Calculated properties

Compound  Space group  System  Theory  Remark  Result
bare CoSi2(111), ending in a Si-Co-Si trilayer  -  Mo atom (in Cl2MoO; bonded to O and 2 Cl, and to 3 Si and 2 Co of the surface) of reacted MoOCl4 (split into Cl2MoO (on Co and Si), Cl (on Si) and Cl (on Co and Si)), coverage 0.91 per nm²  r2SCAN ΔSCF on r2SCAN+rVV10 geometries  not checked against measurements; other products may be lower; less sure for a transition metal in a compound  core-level Mo 3d5/2 binding-energy shift (relative to Mo bonded to O and 4 Cl in gaseous MoOCl4, after adding the adsorbate-free surface's work function) -6.36 eV; initial-state part of the Mo 3d5/2 shift (relative to Mo bonded to O and 4 Cl in gaseous MoOCl4, after adding the adsorbate-free surface's work function) -2.93 eV; final-state (screening) part of the Mo 3d5/2 shift (relative to Mo bonded to O and 4 Cl in gaseous MoOCl4, after adding the adsorbate-free surface's work function) -3.43 eV
a-InGaZnO4 surface at a coverage of 6.9 OH/nm²  -  band of the O-H stretch of weakly hydrogen-bonded OH bonded to Ga and In (one mode per cell) at the reacting site after the step O-Si(SiCl3)Cl2* + H2O → O-Si(SiCl3)Cl(OH)* + HCl (earlier: Si2Cl6 binds at O-H and loses Cl as HCl; SiCl3 = trichlorosilyl), 1.2 nm² cell  DFT-PBEsol  such values missed their lab check in r2SCAN+rVV10; one small patch, and a learned potential made the glass; another conformer than in r2SCAN+rVV10; the product may have lower forms  harmonic wavenumber 3472 cm-1
hydroxylated m-HfO2(-111) (2.3 terminal OH nm⁻², 2.3 bridging OH nm⁻²)  -  reaction O-H* + V(NMe2)4 → O-V(NMe2)3* + HNMe2 (first ligand exchange), 1.31 nm² cell  HSE06-D3(BJ)//r2SCAN+rVV10  not checked against measurements  adsorption energy before reaction (negative if bound) -1.55 eV; reaction energy (from the separated reactants to the separated products) -1.71 eV; reaction energy (from the separated reactants to the separated products, at the best site found) -2.80 eV; reaction energy (from the separated reactants to the adsorbed products, before desorption) -2.23 eV; desorption energy of the gaseous product 0.53 eV
F/Si(100)-(2×1) (two F per dimer, one on each atom)  -  one impact of a neutral 50 eV Ar atom, incident at 75° from the normal, on a line that passes 0.63 Å from F 1.5 Å above the top and 1.83 Å from F 1.5 Å above the top, slab at 0 K, depths below the host's highest atom, negative above it  r2SCAN molecular dynamics  one trajectory, not a mean  kinetic energy of the slab (at 142.5 fs) 11.21 eV; kinetic energy of the slab (at 183.2 fs) 8.98 eV; kinetic energy of the slab (at 556.9 fs) 4.17 eV
α-cristobalite SiO2 (101) with silanol number α_OH = 4.9 nm⁻² (single silanols)  -  surface O atom (bonded to Si, and to Si of the adsorbate; level with the adsorbate-free surface's top heavy atom) beside the adsorbed product of the step O-SiH2(NEt2)* + O3 → O-SiH2(NEtCHMe-OOOH)* (earlier: SiH2(NEt2)2 binds at O-H and loses NEt2 as HNEt2), coverage 0.61 per nm²  r2SCAN on r2SCAN+rVV10 geometries  the product may have lower forms  Bader charge of O (ground state) -1.64 e; Bader charge of O (with the core hole, counting its charge) -0.92 e
β-Si3N4(0001) with 6.0 NH2 and 6.0 NH per nm²  -  band of the Si-N stretch of NH bonded to Hf and Si (one mode per cell) at the reacting site after the step N-H* + Hf(NEtMe)4 → N-Hf(NEtMe)3* + HNEtMe, 1.5 nm² cell  r2SCAN+rVV10  not checked against measurements; the product may have lower forms  infrared intensity (per cell, field normal to the surface) 73 km/mol
NbN  P-6m2  In diffusion via vacancies, on Nb's site, paired with a vacancy of Nb, rich limits set by the pure elements or spontaneous vacancies, ignoring other compounds  RPBE on r2SCAN geometries  the same calculation in r2SCAN missed its lab check; diffusion in real samples may be far faster  activation energy of diffusion with equilibrium vacancies (Nb-rich) 5.55 eV; activation energy of diffusion with equilibrium vacancies (N-rich) 3.64 eV
Ti3AlC(001)/m-HfO2(001)/Ti3AlC(001) MIM structure  -  Ti atom (bonded to 1 C at 2.13 Å, 4 Al at 2.68 to 3.00 Å and 1 Hf at 3.19 Å; 2.9 Å from the defect's centre; in the electrode's outer plane) at F on O's site (2.7 Å into the monoclinic HfO2(001) from the electrode's outer plane) in a stack  r2SCAN ΔSCF  atoms' shifts narrowly missed their lab check; one small model of the interface; atoms move off their sites; the stack's own moments are left out  core-level Ti 2p binding-energy shift (relative to the same atom without the defect) -0.29 eV